Simulation summary

crystal; space group; case; theory; remark; total magnetic moment per atom [μB/atom]
intermetallic U3RuRh2Sn3; P-6, no. 174; +1.5% biaxial strain in (0001), no Poisson relaxation; BEEF-vdW; -; 0.69
Ca2CrO3Br; P4/nmm, no. 129; -; PBEsol+SOC; not the ground state; 0.43
L10 RhMn; P4/mmm, no. 123; -; WC; -; 0.00
CaCrCoC2 (calcium chromium cobalt carbide); I-4m2, no. 119; all spins aligned parallel; HSE06; doubtful; 0.25
Mo2VSe2Te4; P3m1, no. 156; +2% biaxial strain in (0001), no Poisson relaxation; HSE06; -; 0.12
Sc8Mn3SnN2; Amm2; on the lattice of Sc8SnGe3N2; PBEsol; -; 0.51
intermetallic MnCu4In3; P3m1, no. 156; fixed AgCu4In3 cell; r2SCAN; -; 0.52
SrBaHfVO6; F-43m, no. 216; -; r2SCAN; -; 0.10
intermetallic NbNiCo2; P4/mmm, no. 123; -; AM05; -; 0.15
HTT La2NiO4; -; shear strain of +1.8% between the [100] and [001] directions; PBEsol; not the ground state; 0.07
Cu4Ni2SiGeO10; Cm, no. 8; -; OFR2; -; 0.34
KFeSe2 (potassium iron selenide); C2/c, no. 15; (001) in-plane biaxial strain of -0.75%; TASK; -; 0.00
Ba2MnSeO6; P4/mmm; -; PBEsol; not the ground state; 0.32
CdI2-type VTe2; -; (0001) in-plane biaxial strain of +3%; LDA; -; 0.15
intermetallic TaRuPt4; F-43m, no. 216; -; HSE06; -; 0.23
RbIrSbO6; P312, no. 149; shear strain of +3.6% between the [11-20] and [0001] directions; HSE06; -; 0.33
intermetallic CuMoFe2Pt4; P4/mmm, no. 123; (001) in-plane biaxial strain of +0.75%; PBEsol; -; 0.85
TiPd6Ge6; P6/mmm; -; r2SCAN; -; 0.10
NiVO4 (nickel vanadium oxide); P2/c, no. 13; -2.25% [010] uniaxial strain, lateral dimensions fixed; HSE06; -; 0.17
MoMnBr5 (molybdenum manganese bromide); C2/c, no. 15; -; r2SCAN; -; 0.29
MnS2 (manganese sulfide); P-3m1, no. 164; -; r2SCAN+rVV10; -; 1.00
intermetallic Pt2Fe5Pd; Imm2, no. 44; -; HSE06; -; 2.06
PuIn2; Cmmm; +1.5% biaxial strain in the (100) plane; PBEsol+SOC; not the ground state; 0.00
CaFeIrGe2 (calcium iron iridium germanide); I-4m2, no. 119; (100) in-plane biaxial strain of +0.75%; r2SCAN; -; 0.55
intermetallic VAl2; I4/mmm, no. 139; -; r2SCAN; not the ground state; 0.34
intermetallic FeCu12In3; P4/mmm, no. 123; +4.5% [100] uniaxial strain, lateral dimensions fixed; HSE06; -; 0.21
Cu2Co2TeO6; C2/m, no. 12; -; r2SCAN; -; 0.55
WMo2VSe8 (tungsten molybdenum vanadium selenide); P3m1, no. 156; -; PBEsol+SOC; -; 0.07
MnCu14Ge; P4/mmm; -; LDA; -; 0.25
Ni8CuAu3; P-6m2; -; optPBE-vdW; -; 0.27
Co2Fe5Ni5; C2/m; -; r2SCAN; -; 1.78
intermetallic Pt2Co5Ni3; P3m1, no. 156; external pressure of 10 GPa; PBEsol; -; 1.10